First-principles data

Calculations on TaMoC2 (space group P-6m2) with r2SCAN yield a lattice constant a of 2.977 Å and a lattice constant c of 5.697 Å.